First-principles data

With r2SCAN, we obtain for MgHfPt4Zn2 (space group P4/mmm) an imaginary part of the interband dielectric function at 0.5 eV of 47, an imaginary part of the interband dielectric function at 0.75 eV of 44, an imaginary part of the interband dielectric function at 1 eV of 23, an imaginary part of the interband dielectric function at 1.25 eV of 19, an imaginary part of the interband dielectric function at 1.5 eV of 19 and an imaginary part of the interband dielectric function at 2 eV of 15.
With r2SCAN, we obtain for Fe<sub>5</sub>Sc<sub>2</sub>C<sub>4</sub> (space group Fmmm) a 450 nm reflectance of 49 %, a 550 nm reflectance of 50 %, a 633 nm reflectance of 52 % and a 650 nm reflectance of 52 %.
Calculations on InSr<sub>3</sub> (space group P4/mmm) with r2SCAN yield a bulk modulus B of 18 GPa.
Calculations on CuCoPdO4 (space group Imma) with r2SCAN+U yield a C<sub>44</sub> of 82.7 GPa, a C<sub>55</sub> of 75.2 GPa and a C<sub>66</sub> of 55.2 GPa.